Calculated properties

At the r2SCAN+rVV10 level, At1 Ba2 P1 [R-3m, #166] shows an average Bader volume per Ba atom of 30.4 Å³, an average Bader volume per P atom of 44.8 Å³ and an average Bader volume per At atom of 58.7 Å³.